Computed values

| compound | symmetry | case | method | remark | result | measured |
|---|---|---|---|---|---|---|
| gaseous tBuBr | - | name: tert-butyl bromide | PBE0-D3(BJ)//ωB97X-D3(BJ) | not checked against measurements | adiabatic ionization energy (the cation is in loosely held pieces) 9.43 eV; adiabatic electron affinity (the anion is in loosely held pieces) 0.70 eV; anion vertical detachment energy (the anion is in loosely held pieces) 2.91 eV | - |
| amorphous In-Ga-Zn-O (In:Ga:Zn = 10:1:1) | - | In atom (bonded to 6 O at 2.09 to 2.30 Å), pristine, quenched model 3 | HSE06 on r2SCAN geometries | such values missed their lab check, which had only other elements; a learned potential made the glass | quadrupole coupling C_Q of ¹¹⁵In 198 MHz | - |
| hydroxylated monoclinic HfO2(-111), with 2.3 terminal OH and 2.3 bridging OH per nm² | - | band of the C-O stretch of CO bonded to Mo (the higher in wavenumber of 2 such; one mode per cell) at the reacting site after the step Mo(CO)6 → Mo(CO)5* + CO, 1.3 nm² cell | PBEsol | not checked against measurements; the product may have lower forms; rough, from few k-points | infrared intensity (per cell, summed over both in-plane directions) 97 km/mol | - |
| regular Si-O bond near the interface of Al2O3 on Si(001) | - | 0.0 Å into the Si from interface 1, the upper (001) face of Si against Al2O3, total charge 0, reaction: Si-O + H2O → Si-OH + H-O | HISS | one path at one site in one model; the bonds that change differ from those named; not checked against measurements | forward barrier 2.28 eV; reverse barrier 1.01 eV; reaction energy (final less initial state) 1.27 eV | - |
| gas-phase ion-pair formation e⁻ + Ni(EtCp)F → NiF⁻ + EtCp⁺ + e⁻ | - | - | r2SCAN-D4//ωB97X-D3(BJ) | not checked against measurements; a ground state's spin is unsure | thermochemical threshold energy at 0 K 9.98 eV | - |
| loss of one H atom from adsorbed PH2 to the Al/Ni-terminated NiAl(110) surface, leaving PH* and H* | - | - | RPBE//rev-vdW-DF2 | not checked against measurements | reaction energy (each species adsorbed separately) -0.42 eV | - |
| HfSiO4 | #141 | As_O defect | G₀W₀@r2SCAN + r2SCAN relaxation energies | a charge may not be stable; the host's gap may be too narrow; not converged with the cell's size; not checked against measurements | transition level above valence band (+2/+1) 3.06 eV | - |
| amorphous In-Ga-Zn-O (In:Ga:Zn = 3:1:2) | - | O atom (neighbours Ga at 1.83 Å (which has 5 O), In at 2.08 Å (4 O), In at 2.18 Å (6 O); 3.08 Å from the defect) at an O vacancy (charge +1; the missing O was bonded to 4 In; nearest metals In at 1.9 Å, In at 2.2 Å, In at 2.3 Å, In at 2.4 Å and Ga at 3.4 Å) | r2SCAN | not checked against measurements; a learned potential made the glass; it may ionize in a larger cell | isotropic ¹⁷O hyperfine coupling -37.3 MHz; principal ¹⁷O hyperfine value (smallest in size) -24.6 MHz; principal ¹⁷O hyperfine value (middle in size) -24.8 MHz; principal ¹⁷O hyperfine value (largest in size) -62.6 MHz | - |
| amorphous In-Ga-Zn-O (In:Ga:Zn = 5:1:3) | - | In atom (neighbours O at 2.12, 2.19, 2.21, 2.26 and 2.26 Å; nearest metal In at 3.11 Å; 2.02 Å from the defect) with the most spin in its sphere at an O vacancy (charge +1; the missing O was bonded to 4 In; nearest metals In at 2.0 Å, In at 2.0 Å, In at 2.3 Å, In at 3.6 Å and In at 3.7 Å) | r2SCAN | not checked against measurements; a learned potential made the glass; it may ionize in a larger cell; this method's Ga and In couplings were 30 to 70% too small in two measured radicals; the isotropic part lacks core polarization; this form is never the stable one in HSE06 | isotropic ¹¹⁵In hyperfine coupling 1451 MHz; principal ¹¹⁵In hyperfine value (smallest in size) 1407 MHz; principal ¹¹⁵In hyperfine value (middle in size) 1409 MHz; principal ¹¹⁵In hyperfine value (largest in size) 1537 MHz | - |
| wurtzite GaN with Lu on 8.33% of the cation sites | - | (0001) film at +2% biaxial strain, one quasi-random Ga44Lu4N48 cell, lowest unconstrained path found for polarization reversal in 48 formula units | HSE06 on r2SCAN+rVV10 geometries | - | computed band gap (at the transition state) 2.8 eV | - |
| gas-phase dissociative ionization e⁻ + GaMe2I → GaMeI⁺ + CH3 + 2 e⁻ | - | - | ωB97M-V//ωB97X-D3(BJ) | not checked against measurements | thermochemical threshold energy at 0 K 9.84 eV | - |
| NbCl5 + Zn(C2H5)2 → Nb(C2H5)Cl4 + Zn(C2H5)Cl (gas-phase ligand exchange) | - | - | CCSD(T)//ωB97X-D3(BJ) | not checked against measurements | reaction enthalpy at 298 K -58.3 kJ/mol | - |
| gaseous Ti(NMe2)2(OH)2⁻ | - | doublet, anion of: bis(dimethylamido)dihydroxotitanium | ωB97X-D3(BJ) | - | Hirshfeld charge on the Ti atom 0.41 e; Hirshfeld charge on each dimethylamido ligand -0.37 e; Hirshfeld charge on each hydroxo ligand -0.34 e; Hirshfeld spin population on the Ti atom 0.89; Hirshfeld spin population on each dimethylamido ligand 0.03; Hirshfeld spin population on each hydroxo ligand 0.03 | - |
| adlayer of OH on Si-terminated PtSi(011) (axes b < a < c) | - | simulation cell of 1.58 nm² in the surface plane | optB88-vdW//rev-vdW-DF2 | not checked against measurements | mean formation energy per adsorbate (0.6 per nm², against H2O(g) and H2(g)) -1.52 eV; mean formation energy per adsorbate (5.1 per nm², against H2O(g) and H2(g)) -1.59 eV | - |
| adlayer of CoCp on Co/Si-terminated CoSi(100) | - | simulation cell of 1.17 nm² in the surface plane | rev-vdW-DF2 | not checked against measurements | mean formation energy per adsorbate (0.9 per nm², against Co(s), CH4(g) and H2(g)) 4.28 eV; mean formation energy per adsorbate (1.7 per nm², against Co(s), CH4(g) and H2(g)) 4.29 eV; mean formation energy per adsorbate (2.6 per nm², against Co(s), CH4(g) and H2(g)) 4.47 eV; mean formation energy per adsorbate (3.4 per nm², against Co(s), CH4(g) and H2(g)) 4.58 eV; mean formation energy per adsorbate (4.3 per nm², against Co(s), CH4(g) and H2(g)) 5.17 eV | - |
| the aqueous cleavage of the Si-O bond of Si(OSiH3)2F-OSiH3 (a cluster model of SiO2) by H3PO4 | - | 3 further explicit waters, etchant at 1 mol/L, associative path | LC-ωPBE-D3(BJ)/SMD//B3LYP-D4 | this method missed its lab check; the change with temperature is unreliable | log10 of the Eyring rate per bond in s⁻¹ (80 °C, 1 mol/L of etchant) 2.6; log10 of the Eyring rate per bond in s⁻¹ (160 °C, 1 mol/L of etchant) 2.4 | - |
| delta-MoN | #186 | - | rev-vdW-DF2 | not checked against measurements | formation energy -0.6 eV per atom | MoN (phase not stated): formation enthalpy -70 kJ/mol |
| α-quartz SiO2(0001) surface with a geminal silanol density of 9.7 nm⁻² | - | ordered monolayer of the silanetriol C8H20O3Si (O-H* + R-Si(OH)3 → O-Si(OH)2R* + H2O, R = octyl), 4.87 molecules/nm², 1 per cell | BEEF-vdW on rev-vdW-DF2 geometries | this kind of calculation missed its lab check; such changes were mostly too negative; the silanes aren't cross-linked | change in work function on coating (the step in the vacuum level, with no band bending) -0.96 eV | - |
| N(CH3)3 transfer from adsorbed Al(N(CH3)3) to the Ir(111) surface leaving a bare Al adatom | - | - | r2SCAN+rVV10//rev-vdW-DF2 | the same calculation in rev-vdW-DF2 missed its lab check | activation barrier from the adsorbed reactant 1.53 eV | - |
| gas-phase dissociative electron attachment e⁻ + mmp → CH3OCH2C(CH3)2⁻ (as loosely held pieces) + O | - | parent molecule: 1-methoxy-2-methyl-2-propoxyl radical | CCSD(T)//ωB97X-D3(BJ) | not checked against measurements | thermochemical threshold energy at 0 K 2.76 eV | - |
| aqueous cleavage of the Hf-O bond of Hf(OH)3-OTi(OH)3 (a cluster model of doped or mixed HfO2) by H3PO4 | - | microsolvated by 3 extra waters, 1 mol/L etchant, metal binds the entering ligand first | PBE0-D3(BJ)/SMD//B3LYP-D4 | this method missed its lab check; includes the metal's uptake of water; the metal may hold too few waters; forms with a further bridge, which can be much lower, were left out | Gibbs energy of the reactant complex relative to the separated reactants (25 °C) -72.2 kJ/mol; Gibbs energy of the first transition state relative to the separated reactants (Hf-O forms, 25 °C) -28.9 kJ/mol; Gibbs energy of the first intermediate relative to the separated reactants (with the bond whole and a new group other than water on the metal, 25 °C) -96.3 kJ/mol; Gibbs energy of the second transition state relative to the separated reactants (2 H transfers, 25 °C) -42.8 kJ/mol; Gibbs energy of the second intermediate relative to the separated reactants (with the bond whole and a new group other than water on the metal, 25 °C) -70.2 kJ/mol; Gibbs energy of the third transition state relative to the separated reactants (Hf-O breaks, 25 °C) -24.2 kJ/mol | - |
| anatase TiO2 with 1 Si for Ti in 8 formula units | - | (001) film at 0% biaxial strain, space group P-42m | r2SCAN+rVV10 | not checked against measurements | mean bond length of Ti 1.940 Å; shortest bond of Ti 1.915 Å; effective coordination number of Ti 5.9; largest displacement of Ti from its ideal site 0.07 Å; mean bond length of Si 1.801 Å; shortest bond of Si 1.775 Å | - |
| polar Pca2₁ phase of Hf0.5Zr0.5O2 with 3.12 cat.% Co and compensating vacancies on 1.56% of O sites | - | 0 GPa, Zr16Hf15CoO63 quasirandom supercell, single configuration, single domain, 1-axis on the long axis, 3-axis on the polarization vector as defined from cubic fluorite | HSE06 | not checked against measurements | elastic constant C11 345 GPa; elastic constant C22 396 GPa; elastic constant C33 398 GPa; elastic constant C23 128 GPa; elastic constant C13 100 GPa; elastic constant C12 130 GPa | - |
| amorphous AlOF | - | reaction Al(Me2amd)* + 2 F* → Al vacancy + AlF2(Me2amd)(g) (Me2amd = N,N'-dimethylacetamidinate) at a top Al atom (originally bonded to 4 F and 2 O), in a rebuilt form of the surface, 1.39 nm² cell | r2SCAN+rVV10 | not checked against measurements; one site of one small amorphous model | desorption energy of the etch product 5.56 eV | - |
| loss of one H atom from adsorbed Ti(NH)I2 to the N/Ti-terminated TiN(100) surface, leaving TiNI2* and H* | - | - | RPBE//rev-vdW-DF2 | this method puts whole depositions too far uphill | reaction energy (each species adsorbed separately) 0.70 eV | - |
| bare Ru(0001) | - | HfI4 adsorbed on a full inhibitor layer of acetylacetone (enol) (bound by Hacac → C5H7O2* + ½ H2; 2.5 per nm²), 1.57 nm² cell, gas at 10 Pa | transition-state theory on optB88-vdW//r2SCAN+rVV10 | not checked against measurements; with estimated vibrations | log10 of the equilibrium fractional coverage by the intact molecule, ignoring reactions (250 °C) -6.4 | - |
| amorphous In-Ga-Zn-O (In:Ga:Zn = 3:2:1) | - | O atom (bonded to 2 Ga and 1 Zn; 2.77 Å from the defect) at interstitial H (charge -1; as H on metal; nearest metals In at 1.7 Å, Zn at 2.8 Å, In at 3.1 Å, Ga at 3.2 Å and Ga at 3.2 Å) | r2SCAN | such values missed their lab check; a learned potential made the glass; usually not the lowest form at this charge | quadrupole coupling C_Q of ¹⁷O 4.20 MHz; field-gradient asymmetry η 0.21 | - |
| gaseous SiCl2(AsH3)⁻ | - | doublet, in loosely held pieces, anion of: (arsine)dichlorosilicon | ωB97X-D3(BJ) | - | zero-point energy 0.702 eV; lowest harmonic wavenumber 34 cm-1; highest harmonic wavenumber 2298 cm-1 | - |
| polar o-phase (Pca21) Hf0.5Zr0.5O2 (010) film with 8 layers of metal ions and vacuum on both sides | - | bare faces, alternately stacked Hf and Zr planes, polar direction parallel to c | HSE06 on r2SCAN+rVV10 geometries | not checked against measurements; the k-mesh can miss a band edge | electron affinity (from the bulk band edge, mean of both faces) 2.71 eV | - |
| Ca-deficient CaTiO3 perovskite (1 Ca vacancy and 2 H on interstitial sites per 8 f.u.) | - | lowest-energy config. found, stress = 0, SG P1, pseudocubic a ≤ b ≤ c | r2SCAN+rVV10 | not checked against measurements | lattice constant a 3.803 Å; lattice constant b 3.805 Å; lattice constant c 3.831 Å; volume per formula unit 55.43 Å³; mean bond angle at the anions that join octahedra 152.8 degrees; largest deviation of a cell angle from 90° 0.8 degrees | - |
| Si dangling bond (backed by two N and one O) with added Cl near the interface of Si4O5N2 on Si(001) | - | depth in a-Si4O5N2 = 4.1 Å, relative to interface 1 | HSE06 | one site in one model; shallow levels aren't counted; a lower structure may be missing | stable charge across the gap of Si 0.00 e | - |
| gas-phase dissociative electron attachment e⁻ + GeCl(OEt) → Ge(OEt) + Cl⁻ | - | - | CCSD(T)//ωB97X-D3(BJ) | not checked against measurements | thermochemical threshold energy at 0 K 0.75 eV | - |